Simulation summary

crystal, space group, case, theory, remark, result
Au₂Cu₈Si, C2/m, "(100) surface plane, slab thickness = 6.3 Å", DFT-PBEsol, -, density of states within about 0.2 eV of the Fermi level 0.380 states/eV per atom
FeCo₂Ni₂, I4mm, -, DFT-PBEsol, -, density of states within about 0.2 eV of the Fermi level 0.960 states/eV per atom; spin polarisation near the Fermi level -57.81 %; shear modulus (Hill average) 105.2 GPa; Young's modulus (Hill average) 272.4 GPa; elastic constant C11 402.2 GPa; elastic constant C12 74.57 GPa
Sc₄FeGa₃, P4/mmm, "(110) surface plane, slab thickness = 6.8 Å", DFT-PBEsol, -, density of states within about 0.2 eV of the Fermi level 1.038 states/eV per atom; spin polarisation near the Fermi level -20.05 %; largest spin moment on one atom 1.250 μB
vanadium dioxide (VO₂), P1̄, "(010) surface plane, slab thickness = 10.0 Å", DFT-PBEsol, -, density of states within about 0.2 eV of the Fermi level 0.403 states/eV per atom; spin polarisation near the Fermi level 92.01 %; largest spin moment on one atom 1.292 μB
RuGaO₄, -, "(001)-oriented slab, t_film ≈ 8 Å, surface ∥ parent {101}_tet, Se replacing the outermost O", DFT-PBEsol, -, density of states within about 0.2 eV of the Fermi level 0.448 states/eV per atom
Zr₂TiAu, P4/mmm, "(110) surface plane, slab thickness = 8.8 Å", DFT (LDA), -, density of states within about 0.2 eV of the Fermi level 1.296 states/eV per atom
NiCuAl, Cmcm, "(001) surface plane, slab thickness = 9.5 Å", WC, -, density of states within about 0.2 eV of the Fermi level 0.434 states/eV per atom
YNi4Sn6, I-42m, "(001) surface, 9.3 Å film", r2SCAN+SOC, -, density of states within about 0.2 eV of the Fermi level 0.563 states/eV per atom
CuIn₂Sb₂, P2₁/c, -, HISS+SOC, -, density of states within about 0.2 eV of the Fermi level 0.294 states/eV per atom
MgPd₃P, -, "(010)-oriented slab, around 8 Å in thickness, indices relative to the ordered structure's axes, outermost Mg exchanged for Zn", DFT-r2SCAN, -, density of states within about 0.2 eV of the Fermi level 0.483 states/eV per atom
Ta₃Mo, P2₁/m, "(010) surface plane, slab thickness = 4.6 Å", BEEF-vdW, -, density of states within about 0.2 eV of the Fermi level 1.313 states/eV per atom
HfCoAl2, Cmcm, -, HISS, -, density of states within about 0.2 eV of the Fermi level 0.327 states/eV per atom
ZrTiAs, I4/mmm, -, HISS, -, density of states within about 0.2 eV of the Fermi level 0.395 states/eV per atom
orthorhombic iridium monosilicide, -, "(110) surface plane, slab thickness = 7.0 Å", DFT-r2SCAN, -, density of states within about 0.2 eV of the Fermi level 0.438 states/eV per atom
Mg₃RhAg₂, P4/mmm, "(110) surface plane, slab thickness = 11.2 Å", MS1, -, density of states within about 0.2 eV of the Fermi level 0.362 states/eV per atom
Pd₃AsSe, C2/m, "(001) surface plane, slab thickness = 12.8 Å", DFT-PBEsol, -, density of states within about 0.2 eV of the Fermi level 0.680 states/eV per atom
Ta₅Mo, C2/m, "(100) surface plane, slab thickness = 14.7 Å", HSE12, -, density of states within about 0.2 eV of the Fermi level 0.580 states/eV per atom
TaW₆, R3̄, -, DFT-HSE06, -, density of states within about 0.2 eV of the Fermi level 0.291 states/eV per atom
Sc3Ga, P63/mmc, "(0001) surface, 9.8 Å film", DFT-HSE06, -, density of states within about 0.2 eV of the Fermi level 0.957 states/eV per atom
Ba₂Cu₄Zn₅, C2/m, "(100) surface plane, slab thickness = 15.3 Å", DFT-HSE06, -, density of states within about 0.2 eV of the Fermi level 0.407 states/eV per atom
Ti₂Pd₂Sn, R3̄m, "(0001) surface plane, slab thickness = 9.5 Å", DFT-PBEsol, -, density of states within about 0.2 eV of the Fermi level 0.809 states/eV per atom; largest spin moment on one atom 0.000 μB
AlNbC₂, R3̄m, -, DFT-r2SCAN, -, density of states within about 0.2 eV of the Fermi level 0.153 states/eV per atom; mean Fermi velocity 7.246 10⁵ m/s
HfCu₂Al, P6₃/mmc, "(101̄0) surface plane, slab thickness = 10.8 Å", HSE03, -, density of states within about 0.2 eV of the Fermi level 0.405 states/eV per atom
Ni2AuInSb, P3m1, "(11-20) surface, 4.2 Å film", DFT-r2SCAN, doubtful, density of states within about 0.2 eV of the Fermi level 0.791 states/eV per atom
Ag₄Zn₃, I4/mmm, -, DFT-r2SCAN, doubtful: it relaxed to a cell whose proportions differ from the given one's by over 8%, density of states within about 0.2 eV of the Fermi level 0.230 states/eV per atom
TiW₄, I4/m, "(110) surface plane, slab thickness = 10.0 Å", DFT-r2SCAN, -, density of states within about 0.2 eV of the Fermi level 0.858 states/eV per atom
PtNb₂S₄Se₂, C2/m, -, DFT (LDA), -, density of states within about 0.2 eV of the Fermi level 0.191 states/eV per atom
NbRh, P2₁/m, -, HSE03, -, density of states within about 0.2 eV of the Fermi level 0.592 states/eV per atom; mean Fermi velocity 5.580 10⁵ m/s
1T-NbTe2, P-3m1, "sheet, 4 layers", MVS, -, density of states within about 0.2 eV of the Fermi level 0.622 states/eV per atom
Ni₅SnAs₂, -, "(001)-oriented slab, around 11 Å in thickness, indices relative to the ordered structure's axes, outermost As exchanged for Bi", DFT-r2SCAN, -, density of states within about 0.2 eV of the Fermi level 0.573 states/eV per atom
TaAl, I4₁/amd, "(001) surface plane, slab thickness = 10.7 Å", r2SCAN+SOC, -, density of states within about 0.2 eV of the Fermi level 0.524 states/eV per atom
CaCo₂Si₂, I4/mmm, "(100) surface plane, slab thickness = 11.5 Å", DFT-PBEsol, -, density of states within about 0.2 eV of the Fermi level 0.590 states/eV per atom